Compound & Symmetry & Case & Method & Remark & Result \\
\hline
rutile GeO2 (P42/mnm) with Ce on 6.25% of the Ge sites (2.2×10²¹ cm⁻³) & - & periodic array of neutral dopants, at the undoped r2SCAN lattice, site symmetry mmm, no spin-orbit coupling & r2SCAN & not checked against measurements; another form is close in energy, and other methods may prefer it & zone-folding-corrected conduction-band group velocity relative to the undoped band's, at the Fermi level that one electron per dopant would give 1.01; spectral weight retained by the unfolded CB at the energy that one electron per dopant would fill it to 79 %; cerium admixture in the conduction band at the level reached if each dopant gave one electron 2.6 %; projected weight of the undoped conduction band on the atom to be replaced, at the level one electron per dopant would reach 3.3 % \\
amorphous Ga-Zn oxide (Ga:Zn = 1:2) & - & O atom (bonded to 3 Ga; 2.73 Å from the defect) at an O vacancy (charge 0; the missing O was bonded to 1 Ga and 2 Zn; nearest metals Zn at 1.3 Å, Ga at 1.6 Å, Zn at 2.2 Å, Zn at 3.4 Å and Ga at 3.4 Å) & HSE06 on r2SCAN geometries & such values missed their lab check; a learned potential made the glass & ¹⁷O quadrupole coupling constant (C_Q) 5.08 MHz \\
Ge(100)-(2×1), with one H on each dimer atom & - & etch step (*Ge)2(*GeH)Ge(OH) + H2O(g) + H2O(g) → (*Ge)(*GeH)Ge(OH)2 + *GeH + H2O(g) (H2O breaking the Ge-Ge back bond, with a second H2O as the proton's relay), 1.28 nm² cell & r2SCAN+rVV10 & this method missed its lab check on barriers & energy barrier from the adsorbed reactants to the transition state 1.91 eV; ETS (relative to separated reactants) 0.87 eV; E(TS) − E(adsorbed products) 0.98 eV \\
Si(100)-(2×1), with one OH and one H on each dimer, and every OH on the same side of the row & - & P atom (in Cl2P; bonded to 2 Cl, and to Si of the surface) of reacted PCl3 (split into Cl2P (on Si) and Cl (on Si)), coverage 0.85 per nm² & r2SCAN ΔSCF on r2SCAN+rVV10 geometries & not checked against measurements; the surface is metastable, as it has a lower form; other products may be lower & ΔBE_initial(P 2p3/2) vs. P bonded to 3 Cl in PCl3(g) -1.57 eV \\
the reaction SiH3CH3* → SiH2CH3* + H* on Co/Si-terminated CoSi(100) precovered with 1.9 (Cp) per nm² & - & 1.56 nm² cell & rev-vdW-DF2 & this method missed its lab check on clean surfaces' barriers; it may split as it lands & intrinsic activation energy of the surface step, from the adsorbed reactant 0.15 eV \\
hydrolysis of the Ge–Si bond in the SiGe cluster model GeH2(SiH3)-SiH3 by H2O in aqueous solution & - & 4 additional explicit water molecules, pure water, direct pathway without an adduct & ωB97M-V/SMD//B3LYP-D4 & this method missed its lab check & electronic energy change on forming the reactant complex from the isolated reactants -22.8 kJ/mol; ΔEel(INT, bond cleaved, new group on the central atom) vs. separated reactants 139.1 kJ/mol; electronic energy of the second transition state (Ge–O bond breaking with hydrogen transfer) with respect to the isolated reactants 145.0 kJ/mol; electronic energy of the product complex relative to the isolated reactants -9.9 kJ/mol \\
HfO2/SiO2 on Si(110) & - & O atom (bonded to 3 Hf at 2.01 to 2.21 Å; 2.9 Å from the defect's centre; 2.9 Å into the amorphous HfO2 from the SiO2/HfO2 interface nearest the channel's upper face) at an O vacancy (charge 0; 3.5 Å into the amorphous HfO2 from the SiO2/HfO2 interface nearest the channel's upper face) in a stack & HSE06 & one small model of the interface & oxygen partial atomic charge (IAO scheme, ground state) -0.78 e \\
Ag (silver) & No. 225 & vacancy-mediated migration of Cd, substitutional on the Ag site, paired with V_Ag & RPBE on r2SCAN geometries & not checked against measurements & migration energy for three-dimensional diffusion 0.54 eV; E_saddle,max (solute hops) − E_min (solute–vacancy pair) 0.40 eV; Eb(solute–vacancy), with Eb > 0 for attraction 0.07 eV \\
α-quartz SiO2(10-10) with 7.6 vicinal silanols per nm² & - & etch step (*O)SiF3 + H2O(g) → *OH + SiF3(OH)(g) (H2O breaking the last Si-O back bond; once the site has reacted with 2 HF), 1.31 nm² cell & HSE06-D3(BJ)//r2SCAN+rVV10 & r2SCAN+rVV10 missed its lab check on barriers & energy barrier from the adsorbed reactants to the transition state 1.30 eV; ETS (relative to separated reactants) 0.63 eV; E(TS) − E(adsorbed products) 1.25 eV \\
an intermediate of the gas-phase ligand exchange CuI + Al(CH3)2Cl → CuCl + Al(CH3)2I & - & singlet, with both the old and the new bonds & PW6B95-D3(BJ)//ωB97X-D3(BJ) & not checked against measurements & enthalpy relative to the separated reactants at 298 K -146.1 kJ/mol \\
1L-MoS2 after adsorption of 2.9 H/nm² & - & reaction 1/2 H2(g) → H(surface), 1.40 nm² supercell & RPBE//r2SCAN+rVV10 & not checked against measurements; a rebuilt layer, which a real surface needn't reach & mean reaction energy between zero coverage and this coverage 1.16 eV; ΔEr averaged over the coverage interval starting at 1.4 nm⁻² and ending at this coverage 0.90 eV \\
clean (100) facet of TiN & - & ordered monolayer of the thiol C11H22S (R-SH → RS* + ½ H2, R = undec-10-enyl), molecular coverage 3.74 nm⁻², 1 per periodic cell & rev-vdW-DF2 & - & number of gauche defects in the tails 0 per cell; number of adsorbate–surface bonds averaged over the molecules 2 per molecule; bond length ⟨r(S_mol–Ti_surf)⟩ 2.63 Å \\
single O atom inserted into amorphous Ti38B25N37 & - & in one cell, at the highest saddle of the easiest endless path, with nearby atoms B 1.49, B 1.69, B 1.73, Ti 2.04, Ti 2.61 Å away & r2SCAN & a learned potential made the glass & lowest (imaginary) vibrational frequency of O in the frozen host, of three modes 216 1/cm; O vibrational frequency (host atoms fixed, middle of three modes) 427 1/cm; highest of the three normal-mode frequencies of oxygen in a rigid host 586 1/cm \\
amorphous In-Ga-Zn oxide (In:Ga:Zn = 1:3:6) & - & O atom (neighbours Zn at 1.89 Å (which has 4 O), Zn at 1.90 Å (4 O), Zn at 2.05 Å (4 O), Zn at 2.05 Å (4 O)), defect-free, quenched sample 7, 1 eV broadening, energy scale calibrated to ZnO's measured peak & LAK with a full core hole on r2SCAN geometries & such values missed their lab check; a learned potential made the glass & leading-edge position of the O K-edge XAS at σ_abs = 0.25 Mb 531.82 eV; center of mass of the O K-edge XAS spectrum between 528 and 548 eV 538.89 eV; O K-edge XAS peak position (1st of 3 peaks) 533.7 eV; O K-edge absorption peak energy (2nd of 3 peaks) 536.5 eV; energy of the 3rd of 3 absorption maxima at the oxygen K edge 543.5 eV \\
PtAl2 (platinum dialuminide) & No. 225 & free-standing [110] nanowire (d = 1.14 nm), 25 atoms/cell, cell formula Al16Pt9 & r2SCAN & - & average bond length change upon relaxation from the ideal cut -2.1 %; maximum internuclear distance across the wire 11.7 Å \\
Ir(hfac)(CO)2* → Ir(CF3C(O)CC(CF3)O)(CO)2* + H* on Ir(211) + 2.2 B/nm² & - & 1.82 nm² cell, hfac: hexafluoroacetylacetonate & harmonic transition-state theory on optB88-vdW//rev-vdW-DF2 & the same calculation in rev-vdW-DF2 missed its lab check on clean surfaces' barriers; may be too fast, as any rise to the separated fragments isn't counted & log10 kf(200 °C) in s⁻¹ 0.9; log10 kf(300 °C) in s⁻¹ 3.0; log10 kf(400 °C) in s⁻¹ 4.5; log10 of the reaction probability per gas-surface collision at 300 °C 0.0 \\
Y2O3(111) (bixbyite, fluorinated, bridging F at 3.1 nm⁻²) & - & C atom (in C5HF6O2; bonded to O and 2 C; one of 2 alike) of reacted hexafluoroacetylacetone (enol) (split into C5HF6O2 (on Y) and H (on O)), adsorbed at an areal density of 0.52/nm² & PBEsol ΔSCF on r2SCAN+rVV10 geometries & its lab check passed, but had no case like this; other products may be lower; less sure, as electrons probably drifted into a level that the hole pulls down & binding energy Eb of the carbon 1s level with respect to the vacuum level of the surface without adsorbates (calibrated to one measured line) 292.34 eV \\
amorphous InGaZnO4 of low density (4.75 g/cm³) & - & O atom (bonded to 1 In, 1 Ga and 1 Zn; 3.06 Å from the defect) at an O vacancy (charge 0; the missing O was bonded to 2 In and 1 Ga; nearest metals Ga at 1.4 Å, In at 2.0 Å, In at 2.0 Å, Ga at 3.1 Å and Zn at 3.1 Å) & r2SCAN & such values missed their lab check; a learned potential made the glass & ¹⁷O quadrupole coupling constant (C_Q) 5.46 MHz; electric field gradient asymmetry parameter 0.17 \\
rutile germanium dioxide & No. 136 & substitutional vanadium impurity at the Ge site, charge -1, spin 1, about D2h symmetry, nucleus: O with 2 Ge at 1.84 to 1.85 Å and 1 V at 1.97 Å, 1.97 Å from the atom with the most spin, mean of 4 alike & PBEsol on HSE06 geometries & the sign means little, as η is near 1 & nuclear quadrupole coupling constant of ¹⁷O -5.92 MHz \\
rock salt Zn0.67Mg0.33O with S on 2.08% of the anion sites & - & stress-free, one quasi-random Zn32Mg16O47S cell & r2SCAN & the same calculation in HSE06 missed its lab check & calculated band gap Eg (counting any defect levels) 2.16 eV \\
InN (10-10) surface, otherwise clean & - & reaction H2(g) + Cl* → H* + HCl(g) (exchange with a surface group; the molecule's H atom bonds to the surface group's Cl atom, and the rest of the molecule stays on the surface) at a surface In atom, neighbouring N capped by H, 1.61 nm² simulation cell & HSE06-D3(BJ)//r2SCAN+rVV10 & not checked against measurements & reactant adsorption energy (negative if bound) -0.12 eV; energy of the separated products relative to the separated reactants 1.29 eV; energy of the adsorbed products relative to the separated reactants, before desorption 0.95 eV; product desorption energy 0.33 eV \\
gas-phase protolysis Rh(EtCp)(cod) + HCl → Rh(cod)Cl + EtCpH & - & EtCpH: 1-ethylcyclopentadiene, cod: 1,5-cyclooctadiene & ωB97X-D3(BJ) & - & length of the reacting Rh–C bond in the first reactant 2.21 Å; Mayer bond order in reactant 1 of the Rh–C bond involved in the reaction 1.80; Hirshfeld partial charge on the Rh atom of the first reactant 0.35 e; separation between the H and Cl atoms of the second reactant's reacting bond 1.28 Å; Mayer bond order of the reacting H-Cl bond in the second reactant 0.99 \\
SiC (silicon carbide) & No. 186 & B_i at the C-terminated core of the 30° Shockley partial of a basal-plane dislocation, 4H polytype, Burgers vector 1/3⟨1-100⟩, line along ⟨11-20⟩, glide plane (0001), core structure: glide set, with its core atoms paired along the line, one defect per 12.3 Å of line & HSE06 on r2SCAN geometries & not checked against measurements & most stable charge state at the dislocation core with the Fermi level at mid-gap 1 e; equilibrium charge state q in the bulk for EF = E_VBM + Eg/2 1 e; (+1/-1) transition level above the bulk valence band maximum for the defect at the dislocation core 2.10 eV; charge transition level ε(+3/+2) in the bulk, relative to the VBM 1.02 eV; charge transition level ε(+2/+1) in the bulk, relative to the VBM 1.48 eV; charge transition level ε(+1/-1) in the bulk, relative to the VBM 2.61 eV \\
polar orthorhombic (Pca21) Hf0.5Zr0.5O2 & - & (101) film at 0% biaxial strain, one quasi-random Hf16Zr16O64 cell, uniform polarization reversal through the tetragonal structure & PBEsol & not checked against measurements & switching barrier Eb 60.4 meV per formula unit; spontaneous polarization Ps (half the switched charge along c) 54.5 μC cm⁻² \\
Y,Ti-codoped polar orthorhombic (Pca2_1) HfO2 with Y on 12.5% and Ti on 6.25% of the cation sites and compensating vacancies on 3.12% of the O sites & - & stress-free, single Hf26Y4Ti2O62 special quasirandom structure, lowest-barrier path found without constraints for polarization reversal in 32 formula units & PBEsol & not checked against measurements; the polar phase is strongly distorted & switching barrier Eb 49.6 meV per formula unit \\
missing O atom near the interface of amorphous La2O3 with amorphous HfO2 & - & d_int = 0.5 Å (in a-HfO2, from interface #1) & HISS & one site in one model; the same calculation in HSE06 missed its lab check & E(+1/0) − EV, with EV of amorphous La2O3 4.17 eV \\
atomic Cl on RuSi(110) (CsCl structure, Ru/Si termination) precovered with 12.3 O nm⁻² & - & supercell area of 0.97 nm² & r2SCAN+rVV10//rev-vdW-DF2 & the same calculation in rev-vdW-DF2 missed its lab check on clean surfaces; the surface itself rearranges; the layer rearranges into a higher form than its reference, and a lower one may exist; an adsorbed state may be short-lived; the layer has a lower arrangement that the search missed; the search may have missed a lower arrangement of the layer; may include a further rebuilding of the surface & adsorption energy (negative values indicate binding) -3.53 eV \\
TiSi2 (titanium disilicide) & No. 63 & I_i diffusion, I replacing Si at rest, the Si atom expelled, D along [010] (slowest direction) & r2SCAN+rVV10 + harmonic transition-state theory on rescaled r2SCAN geometries and vibrations & not checked against measurements; the lowest interstitial has a host atom off its site, which may take a high barrier to reach; the small cell strains the interstitial, raising its energy; the small cell strains the saddle, raising its energy; a lower path may have been missed; most of the impurity would be trapped at vacancies, so a measured diffusivity would be lower; reaching this path from the most stable site may cost more & log₁₀ D (D in m²/s) at 100 °C -52.1; log₁₀ D (D in m²/s) at 400 °C -31.7; log₁₀ D (D in m²/s) at 800 °C -22.3; effective activation energy of diffusivity, −kB d(ln D)/d(1/T), at 400 °C 3.39 eV; base-10 logarithm of the Arrhenius prefactor for diffusion in m²/s at 400 °C -6.3 \\
intermediate of the gas-phase abstraction IrF6 + GeH3 → IrF5 + GeH3F & - & triplet, with both the old and the new bonds, off the path & PW6B95-D3(BJ)//ωB97X-D3(BJ) & not checked against measurements; strong spin-orbit coupling is left out & enthalpy relative to the separated reactants at 298 K -348.6 kJ/mol \\
Σ7 (21-30)[0001] symmetric tilt grain boundary in hcp Ru & - & uniaxial tensile strain along the GB normal, no Poisson contraction, 0 K, 54-site bicrystal, narrowest width 4.3 Å, GB separation 12 Å, cutoff energy 450 eV & r2SCAN & - & σ̄_lat at peak normal stress, tension positive 16.7 GPa; shear stress on the boundary plane at the highest normal stress 0.0 GPa \\
amorphous In-Zn mixed oxide with a molar In-to-Zn ratio of 1:3 & - & O atom (bonded to 1 In and 3 Zn; 3.57 Å from the defect) at interstitial H (charge +1; as a hydroxyl; nearest metals Zn at 2.2 Å, Zn at 2.3 Å, Zn at 2.5 Å, Zn at 2.7 Å and Zn at 2.7 Å) & HSE06 on r2SCAN geometries & such values missed their lab check; a learned potential made the glass & ¹⁷O quadrupole coupling constant (C_Q) 0.83 MHz \\
GaAl7N8 & Cm & Sr on Al's site, an ordered alloy, on the 2a site with 4 N neighbours at a mean 1.90 Å & HSE06 & - & Sr–N nearest-neighbour bond length for charge -1 2.29 Å; Sr displacement from the ideal lattice site, charge state -1 0.01 Å \\